crystal & case & theory & remark & final kinetic energy of the scattered H atom [eV] & retained energy fraction of reflected H [%] & angle of reflection θr of H relative to the normal [deg] & deflection angle of the reflected H from its incoming direction [deg] \\
\hline
amorphous Al₂O₃ (bare surface) & one impact of a neutral 5 eV H atom, incident along the normal, on a line that passes 0.79 Å from O 0.6 Å below the top and 0.88 Å from Al 1.2 Å below the top, slab at 0 K & r2SCAN molecular dynamics & not checked against measurements; one trajectory, not a mean; a learned potential made the glass & 3.72 & 74.5 & 54 & 126 \\